Task: estimate the DD-PBE0 on HSE06 geometries result for Sr on La's site next to interstitial H in hexagonal La2O3 (P-3m1) (charge -1, spin 1/2, about Cs symmetry, nucleus: H with 6 O at 2.46 to 2.53 Å, 5 La at 2.70 to 2.79 Å and 1 Sr at 2.71 Å, part of the defect and with the most spin) (remark: this charge is never the stable one).
Answer: isotropic ¹H hyperfine coupling a 1145 MHz, axial ¹H hyperfine coupling b (A∥ = a + 2b) 2.34 MHz and net spin on the atom (in its Voronoi cell) 0.649 electrons

Q: What does r2SCAN on HSE06 geometries give for vanadium (V, which isn't a vacancy) on Si's site next to interstitial H in 4H-SiC (P63mc) (4H polytype, charge +1, spin 1/2, on the quasi-cubic site of Si, about C1 symmetry, nucleus: H with 1 C at 1.09 Å and 1 V at 1.85 Å, part of the defect, 1.85 Å from the atom with the most spin)?
A: The isotropic ¹H hyperfine coupling a is -4.54 MHz, the axial ¹H hyperfine coupling b (A∥ = a + 2b) is 12.6 MHz and the net spin on the atom (in its Voronoi cell) is 0.026 electrons.

Task: estimate the PBEsol on HSE06 geometries result for the Hᵢ–O_N center in boron nitride (F4̄3m) (charge +1, spin 1/2, about C3v symmetry, nucleus: H with 1 O at 1.14 Å and 1 B at 1.22 Å, part of the defect and with the most spin) (remark: this charge is never the stable one).
Answer: isotropic ¹H hyperfine coupling a 393 MHz, axial ¹H hyperfine coupling b (A∥ = a + 2b) 47.6 MHz and net spin on the atom (in its Voronoi cell) 0.264 electrons